Calculated properties

- AgH4C2N3Se2 in P21/c, on the lattice of AgH4C2N3S2: HSE06+D3(BJ) calculated band-gap energy 3.02 eV
- AlZn2LiSe4 in I-4: sX-LDA calculated band-gap energy 2.95 eV
- WHf4N4 in I4/m: BEEF-vdW calculated band-gap energy 0.00 eV
- Pb3GeSe4 in Pm, P1 order: N12 calculated band-gap energy 0.38 eV
- Cd2AuAg3O8 in P-1, (010) in-plane biaxial strain of -2.4%: r2SCAN calculated band-gap energy 1.03 eV
- Sn3Si3C4Ge2 in P3m1: r2SCAN+rVV10 calculated band-gap energy 0.00 eV
- ZnCdCa2O2S2 in P3m1: rVV10 calculated band-gap energy 1.74 eV
- Ga4HgAs4S in R3m, (10-10) in-plane biaxial strain of -2.4%: PBEsol calculated band-gap energy 0.33 eV
- BiSc2SbSe6 in Cm, sheared by +4.5% between the [001] and [010] axes: HSE06+D3 (remark: doubtful: the k-points may have missed a band edge, or a crossing of bands) calculated band-gap energy 1.43 eV
- AlIn6Sb7 in R3m: GW (G0W0@r2SCAN) calculated band-gap energy 0.50 eV
- InAcOTe2 in P4/nmm: SCAN+rVV10 calculated band-gap energy 0.64 eV
- CoMg4STe4 in I-4: PBEsol+DMFT (remark: doubtful: the run may have ended in a false, metastable or unconverged electronic or spin state) calculated band-gap energy 2.27 eV